Computed values

At the hybrid DFT (HSE06) level, a $\mathrm{Be_{Al}}$-$\mathrm{Ti_{Al}}$ pair in aluminum nitride (charge -1, spin 1/2, about Cs symmetry, nucleus: Al with 4 N at 1.88 to 1.90 Å, 2.94 Å from the atom with the most spin, mean of 2 alike) (remark: the isotropic part lacks core polarization) shows a smallest-magnitude principal component of A(²⁷Al) of 12.8 MHz, an intermediate-magnitude principal value of the ²⁷Al hyperfine tensor of 13.7 MHz and a ²⁷Al principal hyperfine constant A$_{ii}$ (largest in magnitude) of 15.1 MHz.

According to hybrid DFT (HSE06), a $\mathrm{V_{O}}$-$\mathrm{V_{O}}$ pair in theta-aluminum oxide (charge +1, spin 1/2, on the O site with 3 Al at a mean 1.83 Å and the O site with 3 Al at a mean 1.79 Å, about C1 symmetry, nucleus: Al with 5 O at 1.84 to 1.96 Å, 3.48 Å from the atom with the most spin) (remark: this charge is never the stable one; the isotropic part lacks core polarization) has a smallest-magnitude principal component of A(²⁷Al) of 59.7 MHz, an intermediate-magnitude principal value of the ²⁷Al hyperfine tensor of 59.8 MHz and a ²⁷Al principal hyperfine constant A$_{ii}$ (largest in magnitude) of 81.6 MHz.